ωB97M-V//ωB97X-D3(BJ) predicts that gaseous LuO⁻ (anion of: lutetium monoxide) has a lowest-energy spin multiplicity of 1.